With r2SCAN molecular dynamics, we obtain for the recoil ejection of NH3 from the surface of reconstructed amorphous Si₃N₄ with NH₂ and NH, plus 5.2 HF per nm² (kick to the intact NH₃ along the outward normal, no covalent anchoring, N sitting 2.21 Å lower than the highest atom, cell area 1.16 nm², 0 K) (remark: not checked against measurements; may be off, as the trajectory didn't conserve energy well; a learned potential made the glass) a kinetic energy left in the outward centre-of-mass motion of NH₃ once free of the surface, estimated for a recoil of 0.5899 eV of 0.04 eV.